{"compound": "NiCoRu", "space_group": "P2_1/m", "system": "+1% (100) biaxial strain", "method": "PBE", "calculated E_gap [eV]": 0.00}
{"compound": "CoZrH3", "space_group": "Cmcm", "system": "[001]–[010] shear strain: +1.12%", "method": "PBE", "density of states within about 0.2 eV of the Fermi energy [states/eV per atom]": 0.369, "DOS spin polarization near EF [%]": 1.38, "largest atomic spin magnetic moment [Bohr magnetons]": 0.658, "total energy per atom referenced to zero strain [meV atom⁻¹]": 0.207, "tangential stress [GPa]": 0.743}
{"compound": "MoSi2", "space_group": "Fm-3m", "method": "WC", "density of states within about 0.2 eV of the Fermi energy [states/eV per atom]": 0.813, "avg. Fermi velocity vF [10⁵ m/s]": 4.448, "energy per atom referenced to the P6222 structure [meV atom⁻¹]": 856.1}
{"compound": "ZnAlPS", "space_group": "R3m", "system": "on the lattice of ZnGaPS", "method": "PBEsol", "calculated E_gap [eV]": 1.97}